{"formula": "MgSrGe3", "sg": "Cmcm, No. 63", "xc": "DFT-LDA", "electronic DOS in a window of about ±0.2 eV centered on the Fermi energy [states/eV per atom]": 0.337}
{"formula": "Al6Zn2Fe", "sg": "P-62m, No. 189", "case": "V_{Zn} (q = 0), 27-atom cell, from the pure elements", "xc": "LAK", "remark": "doubtful: it includes the strain energy of another functional's geometry", "E_f [eV]": 1.03}
{"formula": "Sc3Si5", "sg": "P31m", "case": "neutral Sc interstitial, 24-atom cell, Sc-rich", "xc": "r2SCAN+D3(BJ)", "E_f [eV]": 1.85}
{"formula": "Ag2ZnAlTe4", "sg": "I-4", "case": "Ge substituting for Al, 1 in 4", "xc": "r2SCAN meta-GGA", "electronic DOS in a window of about ±0.4 eV centered on the Fermi energy [states/eV per atom]": 0.467}
{"formula": "WSi2C3", "sg": "Imm2", "case": "(100) surface, 9.1 Å film", "xc": "PET-OMat-S (machine-learned potential)", "surface energy σ [J/m^2]": 1.82}
{"formula": "AlZnTi3", "sg": "Cmcm, No. 63", "case": "(110) surface plane, 7.6 Å film", "xc": "GGA-PBEsol", "calculated band gap E_g [eV]": 0.00}
{"formula": "BeCd2Hg2S5", "sg": "P1", "xc": "r2SCAN meta-GGA", "atomic volume [Å^3/atom]": 22.9}
{"formula": "ZrNH", "sg": "P4/nmm, No. 129", "xc": "r2SCAN meta-GGA", "atomic volume [Å^3/atom]": 11.7}
{"formula": "Ag2Pd5Zr", "sg": "I4/mmm, No. 139", "case": "(100) surface plane, 8.1 Å film", "xc": "r2SCAN meta-GGA", "vacuum work function [eV]": 4.51}
{"formula": "CdMgSSe", "sg": "Cm, No. 8", "case": "(010) surface plane, 4.2 Å film", "xc": "DFT-LDA", "remark": "doubtful: it includes the strain energy of another functional's geometry", "surface energy σ [J/m^2]": 0.46}
{"formula": "AlAu2Ag4Cu2", "sg": "Cm, No. 8", "xc": "PET-OMat-S (machine-learned potential)", "enthalpy of formation [eV atom⁻¹]": -0.06}
{"formula": "Al6P2As3Sb", "sg": "Pm, No. 6", "case": "Sb_{P} (q = 0) (site 1 of 2), 72-atom cell", "xc": "HSE06 hybrid DFT", "calculated widest band gap in the vicinity of the Fermi level [eV]": 1.307, "calculated energy gap between occupied and unoccupied states [eV]": 1.307}